Al₂InP₃ (P6₃22, #182), -2.4% biaxial strain in the (10-10) plane by HSE06 -> mean atomic volume 17.2 A^3/atom
PbCdSnS₃ (P3m1, #156) by PBEsol -> mean atomic volume 23.0 A^3/atom
Mn₂CoSn (F4̄3m, #216), +2% biaxial strain in the (111) plane by HSE06 -> mean atomic volume 15.8 A^3/atom
Sc₂SnSe₄ (C2/m, #12) by HSE06 -> mean atomic volume 26.6 A^3/atom